DFT results

Within RPBE, a near-interface Ga dangling bond backed by three N, SiO₂ on the polar faces of Al₀.₂₅Ga₀.₇₅N (0.6 Å into the Al0.25Ga0.75N from interface 1, the metal face, (0001), of Al0.25Ga0.75N against SiO2, total charge 0, reaction: among the atoms of Ga-H + H′2, a step that breaks Ga-H and H-H and forms Ga-O and H-H) (remark: one path at one site in one model; the H2 is bound to the site; the products have a lower arrangement; not checked against measurements) is found to have an energy of the final state relative to the neutral passivated site alone and H2 in the gas of 0.54 eV.